{"formula": "CdZn3Ge4N8", "sg": "P1", "case": "(110) surface", "xc": "r²SCAN+rVV10", "remark": "may be polar", "surface energy σ [J/m²]": 2.06}
{"formula": "WCo17Si6B3", "sg": "Amm2", "case": "non-spin-polarized", "xc": "r²SCAN", "crystallographic density Dx [g/cm3]": 8.54, "cohesive energy [eV per atom]": 5.11, "electronic density of states at the Fermi level N(EF) [per eV per atom]": 1.102}